Calculated properties

We ran r2SCAN+rVV10//rev-vdW-DF2 on an adlayer of Me-amd on Al-terminated NiAl(100) (1.49 nm² cell, Me-amd: N,N'-dimethylacetamidinate) (remark: not checked against measurements) and found that its mean formation energy per adsorbate (0.7 per nm², against CH4(g), NH3(g) and H2(g)) is 1.96 eV, its mean formation energy per adsorbate (1.3 per nm², against CH4(g), NH3(g) and H2(g)) is 2.01 eV, its mean formation energy per adsorbate (2.0 per nm², against CH4(g), NH3(g) and H2(g)) is 2.09 eV, its mean formation energy per adsorbate (2.7 per nm², against CH4(g), NH3(g) and H2(g)) is 2.13 eV, its mean formation energy per adsorbate (3.3 per nm², against CH4(g), NH3(g) and H2(g)) is 2.41 eV and its mean formation energy per adsorbate (4.0 per nm², against CH4(g), NH3(g) and H2(g)) is 2.87 eV.
We ran r2SCAN on HSE06 geometries on the V_P–H_i complex in cubic indium(III) phosphide (F-43m) (charge +1, spin 1/2, about Cs symmetry, nucleus: P with 4 In at 2.55 to 2.56 Å, 6.46 Å from the atom with the most spin, mean of 2 alike) (remark: this charge is never the stable one) and found that its net spin on the atom (in its Voronoi cell) is 0.017 electrons.
We ran HISS on the Bi_Ge–S_Ge complex in diamond-cubic germanium (Fd-3m) (net spin 1 μB at charge 0 and 0 μB at charge -1) (remark: it has rearranged away from the named sites; one charge is never the lowest (negative U); such values missed their lab check) and found that its vertical photoionization energy (electron release from charge -1) is 0.50 eV and its vertical emission energy if radiative (hole capture at charge -1) is 0.56 eV.
When an O atom (neighbours Zn at 1.95 Å (which has 4 O), In at 2.09 Å (5 O), In at 2.16 Å (6 O), In at 2.32 Å (6 O)) in amorphous In-Zn mixed oxide with a molar In-to-Zn ratio of 1:3 (defect-free, quenched sample 7, 1 eV broadening, energy scale calibrated to ZnO's measured peak) is calculated with r2SCAN with half a core hole (remark: such values missed their lab check; a learned potential made the glass), the onset of the O K-edge absorption (where the cross-section reaches 0.25 Mb) is 531.28 eV, the centroid of the O K-edge absorption (over 528 to 548 eV) is 538.67 eV, the peak energy of the O K-edge absorption (1st of 3 peaks) is 534.0 eV, the peak energy of the O K-edge absorption (2nd of 3 peaks) is 536.9 eV and the peak energy of the O K-edge absorption (3rd of 3 peaks) is 539.8 eV.
When N on O's site with added H near the interface of amorphous Al2O3 on β-Ga2O3(-201) (1.1 Å into the β-Ga2O3 from interface 1) is calculated with HSE (remark: one site in one model; the passivant doesn't stay bonded at the defect; includes a wider rearrangement of the stack; this method missed its lab check), the transition level above valence band of β-Ga2O3 (+2/0) is 1.64 eV.
When the reaction Al(CH3)2Cl2* + Cu* → Al(CH3)Cl2* + Cu(CH3)* on Al/Cu-terminated η2-CuAl(001) (axes b < c < a) is calculated with RPBE//rev-vdW-DF2 (remark: this method puts whole depositions too far uphill), the reaction energy (each species adsorbed separately) is -0.54 eV.
When the gas-phase protolysis Ta(N(CH3)2)5 + HCOOH → Ta(N(CH3)2)4(HCOO) + HN(CH3)2 is calculated with r2SCAN-D4//ωB97X-D3(BJ) (remark: the same calculation in ωB97M-V missed its lab check on transition metals' reaction enthalpies), the reaction enthalpy at 298 K is -103.9 kJ/mol.
When a surface O atom (bonded to 2 Zr, and to Si of the adsorbate; 0.1 Å above the adsorbate-free surface's top heavy atom) beside intact adsorbed SiF4 on ZrO2(-111) (monoclinic, clean surface) (coverage 0.75 per nm²) is calculated with HSE06 ΔSCF on r2SCAN+rVV10 geometries (remark: its lab check passed, but had no case like this; at best metastable, as a reacted form is lower), the core-level O 1s binding energy (from the vacuum level of the adsorbate-free surface, calibrated to one measured line) is 536.05 eV and the core-level O 1s binding-energy shift (relative to the substrate's own line) is 0.87 eV.
When a Ga atom (bonded to 4 O; 2.80 Å from the defect) at an O vacancy (charge 0; the missing O was bonded to 3 In and 1 Ga; nearest metals In at 1.7 Å, In at 2.3 Å, Ga at 2.5 Å, Ga at 2.8 Å and In at 2.8 Å) in amorphous In-Ga-Zn oxide (In:Ga:Zn = 2:3:1) is calculated with r²SCAN (remark: not checked against measurements; a learned potential made the glass; with the core hole its sign may differ), the initial-state Ga 1s binding-energy shift (relative to its element's mean in the defect-free film) is -0.05 eV and the initial-state Ga 1s binding-energy shift (relative to the same atom without the defect) is 0.20 eV.
When an O atom (bonded to 3 Ga; 3.17 Å from the defect) at an O vacancy (charge 0; the missing O was bonded to 3 Ga; nearest metals Ga at 1.4 Å, Ga at 1.7 Å, Ga at 2.5 Å, Ga at 3.3 Å and Ga at 3.4 Å) in Ga2O3 (amorphous) is calculated with r²SCAN (remark: not checked against measurements; a learned potential made the glass; with the core hole its sign may differ), the initial-state O 1s binding-energy shift (relative to its element's mean in the defect-free film) is -0.27 eV and the initial-state O 1s binding-energy shift (relative to the same atom without the defect) is -0.14 eV.
We ran rev-vdW-DF2 on the OH* → H* + O* step on HfSi(210) terminated by Si (axes b < c < a) and found that its O-H distance in the transition state (breaking bond) is 1.38 Å, its magnitude of the transition state's imaginary frequency (rigid slab) is 1385 cm-1, its net Bader charge on the adsorbate in the transition state is -1.23 e and its zero-point correction to the forward barrier is -0.15 eV.
When a regular Si atom (as a self-trapping site) near the interface of HfO2/SiO2 on Si0.75Ge0.25(001) strained to Si (2.4 Å into the amorphous SiO2 from interface 1, the upper (001) face of Si0.75Ge0.25 against SiO2, at a site bonded to 4 O) is calculated with HSE (remark: one site in one model; shallow levels aren't counted), the stable charge across the gap of Si0.75Ge0.25 is 0.00 e.
When the band of the Ru-Ti stretch of Ti bonded to three Cl and Ru (mixed with the Ti-Cl stretch of Cl bonded to two Ru and Ti; one mode per cell) at the reacting site after the step TiCl4 → TiCl3* + Cl* on pristine Ru(0001) slab (1.0 nm² cell) is calculated with r2SCAN+rVV10 (remark: the product may have lower forms), the mean length of the stretching bonds is 2.195 Å, the Cartesian force constant between the bond's two atoms (along the bond) is 8.5 eV/Å² and the share of the named motion in the band is 45 %.
We ran HSE06-D3(BJ)//r2SCAN+rVV10 on the etch step (*Si)2SiI2 + HI(g) → (*Si)SiI3 + *SiH (HI breaking the Si-Si back bond; once the site has reacted with 1 HI) on Si(111), with one H on each top Si atom (1.15 nm² cell) (remark: not checked against measurements) and found that its adsorption energy before reaction (negative if bound) is -0.36 eV and its reaction energy (from the separated reactants to the product, at the best site found) is -0.29 eV.
When Hf on Y's site next to Hf on Y's site in cubic Y2O3 (Ia-3) (charge -1, spin 1/2, on the Y site with 6 O at a mean 2.28 Å and the Y site with 6 O at a mean 2.28 Å, about C1 symmetry, nucleus: Y with 6 O at 2.27 to 2.39 Å, with the most spin) is calculated with PBEsol on HSE06 geometries, the net spin on the atom (in its Voronoi cell) is 0.159 electrons.
When the mean spectrum of 8 random O atoms in amorphous Ga-Zn mixed oxide with a molar Ga-to-Zn ratio of 5:1 (defect-free, quenched sample 8, 1 eV broadening, energy scale calibrated to ZnO's measured peak) is calculated with LAK with a full core hole on r2SCAN geometries (remark: not checked against measurements; a learned potential made the glass), the peak cross-section of the O K-edge absorption (the only peak) is 1.05 Mb.
We ran GGA-PBEsol on P on Zn's site in ZnTe (F-43m) (charge +1) (remark: from a small supercell, whose images affect the defect strongly) and found that its on-site force constant of P (in any direction) is 5.7 eV/Å².
We ran r2SCAN with a full core hole on an O atom (neighbours Ga at 1.91 Å (which has 4 O), In at 2.25 Å (5 O), In at 2.26 Å (5 O), In at 2.53 Å (6 O); 3.18 Å from the defect) at an O vacancy (charge +2; the missing O was bonded to 2 In and 2 Ga; nearest metals Ga at 2.3 Å, In at 2.3 Å, Ga at 2.4 Å, In at 2.6 Å and Ga at 3.4 Å) in amorphous In-Ga mixed oxide with a molar In-to-Ga ratio of 3:1 (1 eV broadening, energy scale calibrated to ZnO's measured peak) (remark: not checked against measurements; a learned potential made the glass; includes a lasting rearrangement of the glass) and found that its peak cross-section of the O K-edge absorption (1st of 2 peaks) is 1.33 Mb and its peak cross-section of the O K-edge absorption (2nd of 2 peaks) is 0.71 Mb.
We ran r²SCAN on an ordered alloy with W on 1 of 8 Ti sites in TiN (Fm-3m) (neutral Ti7WN8 cell of symmetry Fm-3m, in tension along [100], other stresses relaxed) and found that its transverse strain (along [010], at 1% tensile strain) is -0.2 %, its transverse strain (along [010], at 2.5% tensile strain) is -0.4 %, its transverse strain (along [010], at 5% tensile strain) is -0.8 %, its transverse strain (along [010], at 7.5% tensile strain) is -1.1 %, its transverse strain (along [010], at 10% tensile strain) is -1.5 % and its transverse strain (along [010], at 12.5% tensile strain) is -1.8 %.
When the reaction Si3H8* → SiH3SiH2* + SiH3* on Ru/Si-terminated CsCl-type RuSi(110) precovered with 6.2 CO per nm² (0.97 nm² cell) is calculated with harmonic transition-state theory on rev-vdW-DF2 (remark: this method missed its lab check on clean surfaces' barriers; the barrier may be too high, as the path starts above the reactants' lowest state; the saddle has no imaginary mode on a rigid slab; the surface itself rearranges), the log10 of the backward rate constant in s⁻¹ (300 °C, per site at unit coverages) is -6.4 and the log10 of the reaction probability per collision from the gas (300 °C, if the layer doesn't block it) is -4.7.
We ran rev-vdW-DF2 on r2SCAN+rVV10 geometries on the reaction Sn-O + H2O → Sn-OH + H-O of one molecule with one Sn-O bond in amorphous phase of SnO2 (at one 1.93 Å bond picked for a low transition state, with the attacked Sn bonded to 5 O, and the leaving O to 2 Sn at an angle of 128° to the bond) (remark: barely checked against measurements; a learned potential made the glass; probably about 0.2 eV too low, to judge by coupled cluster on molecules; the search is unsure in glasses with a metal; next to no barrier is left with zero-point energy; the attacked bond doesn't fully break) and found that its activation barrier (from the molecule's lowest state beside the bond) is 0.00 eV.
We ran r2SCAN ΔSCF on r2SCAN+rVV10 geometries on a surface Ti atom (bonded to 5 O, and to F of the adsorbate; 0.7 Å below the adsorbate-free surface's top heavy atom; one of 2 alike) beside intact adsorbed MoF6 on bare anatase TiO2(101) (coverage 0.86 per nm²) (remark: its lab check passed, but had no case like this; its calibration, in a metal, may not carry over; at best metastable, as a reacted form is lower; less sure for a transition metal in a compound) and found that its core-level Ti 2p3/2 binding energy (from the vacuum level of the adsorbate-free surface, calibrated to one measured line) is 463.42 eV.
We ran r2SCAN ΔSCF on HSE06 geometries on an O atom (bonded to 1 C at 1.45 Å and 1 Si at 1.64 Å with an angle of 124°; 3.1 Å from the defect's centre; 1.1 Å into the amorphous SiO2 from the interface) at interstitial H (charge 0; spin moment 1 μB; 0.1 Å into the 4H-SiC from the interface) in a stack of SiO2 on a 4H-SiC(1-100) substrate (remark: atoms' shifts narrowly missed their lab check; one small model of the interface; the mean of any spin-split line) and found that its core-level O 1s binding-energy shift (relative to the mean line inside the amorphous SiO2 without the defect) is -0.51 eV.
We ran HSE on Mg on Hf's site next to Si on Hf's site in HfO2 (Pca21) (charge -3, spin 1/2, about C1 symmetry, nucleus: O with 1 Si at 1.70 Å and 2 Hf at 2.08 to 2.23 Å, 1.7 Å from the atom with the most spin) (remark: the electron may be partly the host's own) and found that its principal ¹⁷O hyperfine value (smallest in size) is -36.6 MHz, its principal ¹⁷O hyperfine value (middle in size) is -37.1 MHz, its principal ¹⁷O hyperfine value (largest in size) is -57.3 MHz and its core-polarization part of the isotropic ¹⁷O hyperfine coupling is 4.52 MHz.